third intermediate in the aqueous cleavage of the Si-O bond of SiF3-OAl(OH)2(H2O) (a cluster model of a silicate of Al) by F⁻, 3 further explicit waters, etchant at 1 mol/L, associative path; at this point: adduct
functional: B3LYP-D4/C-PCM
interatomic distance r(Si-O) for the bond to the departing group: 1.859 Å

intermediate in the aqueous cleavage of the Si-O bond of Si(OSiH3)(OH)2-OSiH3 (a cluster model of SiO2) by water, 1 further explicit water, in pure water, associative path; at this point: adduct
functional: B3LYP-D4/C-PCM
interatomic distance r(Si-O) for the bond to the departing group: 2.027 Å